Bi substituting for Si (next to 5 Ge and 5 W) in WGeSi (space group Cm) (1 in 12) was studied in r2SCAN+rVV10 (remark: doubtful: it includes the strain energy of another functional's geometry), where its substitution energy equals 3.75 eV. Substitutional Al on the Si site (next to 2 Mo, 4 Pt and 2 Si) in Mo1 Pt2 Si3 (space group #26) (site fraction 1/12) was studied in MACE-MPA-0 (machine-learned potential), where its substitution energy equals -0.22 eV. Substitutional O on the N site (site 4 of 6) in ordered Sc₀.₅In₀.₅N (space group #156) (site fraction 1/18) was studied in PBEsol, where its substitution energy equals -2.29 eV. Substitutional Sn on the Al site (next to 3 Al, 3 Cu, 3 Ni and 1 Pt) in Al3 Cu1 Ni1 Pt1 (space group #160) (site fraction 1/12) was studied in r2SCAN, where its substitution energy equals 0.38 eV. As substituting for C (site 2 of 2) in Si2CGe (space group P3m1) (1 in 8) was studied in LDA (remark: doubtful: it includes the strain energy of another functional's geometry), where its substitution energy equals -0.49 eV. Within MACE-MPA-0 (machine-learned potential), substitutional Te on the As site (site 2 of 3) in ordered AlAs₀.₇₅Sb₀.₂₅ (space group #160) (site fraction 1/12) is found to have a substitution energy of 0.37 eV. Substitutional Cl on the Te site (site 2 of 5) in Ge1 Sb2 Sn1 Te5 (space group #8) (site fraction 1/20) was studied in r2SCAN+rVV10 (remark: doubtful: it includes the strain energy of another functional's geometry), where its substitution energy equals -1.06 eV. Within PET-MAD-S 1.6+D3(BJ) (machine-learned potential), substitutional I on the Te site in Mo1 S3 Te1 W1 (space group #156) (site fraction 1/4) is found to have a substitution energy of 0.86 eV. Substitutional Si on the Ga site in Al3 As3 Ga1 P1 (space group #160) (site fraction 1/4) was studied in LDA (remark: doubtful: it includes the strain energy of another functional's geometry), where its substitution energy equals 1.28 eV. Within LDA, Sb substituting for W in TaWS4 (space group P-6m2) (1 in 4) (remark: doubtful: it includes the strain energy of another functional's geometry) is found to have a substitution energy of 4.82 eV. Substitutional I on the Cl site (site 4 of 4) in ordered Hf₀.₅Ti₀.₅Cl₄ (space group #3) (site fraction 1/24) was studied in SevenNet-l3i5+D3(BJ) (machine-learned potential), where its substitution energy equals 0.96 eV. Within TPSS, substitutional P on the S site (site 2 of 3) in ordered SnS₁.₇₅Se₀.₂₅ (space group #160) (site fraction 1/14) (remark: doubtful: it includes the strain energy of another functional's geometry) is found to have a substitution energy of 2.10 eV.